Calculated properties

Task: estimate the DFT-PBEsol result for ordered Ti0.5Hf0.5O2 (Cmmm, #65) ((001) plane strained biaxially by +0.8%).
Answer: largest O–ligand distance in the first coordination shell 2.106 Å and out-of-plane strain ε_⊥ for the (001) orientation -0.508 %